crystal & case & theory & mean bond length from Co to the ligand's alcohol O [Å] & mean bond length from Co to the ligand's carboxyl O [Å] & mean bond length from Co to water [Å] & number of hydrogen bonds donated to the outer waters & number of hydrogen bonds accepted from the outer waters \\
\hline
aqueous [Co(C6H5O7)(H2O)3] & octahedral, singlet, ligand bound by 1 alcohol O and 2 carboxyl O, protonated at carboxyl O; ligand, in any protonation state: citrate & B3LYP-D4/C-PCM with 12 explicit outer waters & 1.866 & 1.882 & 1.945 & 6 & 6 \\